DFT results

We ran mBJ on Al<sub>8</sub>AsPSb<sub>6</sub> (Amm2) and found that its CBM effective mass is 0.27 m_0.

We ran LDA on Sr<sub>2</sub>HfZrS<sub>6</sub> (I4/m) and found that its CBM effective mass is 0.33 m_0.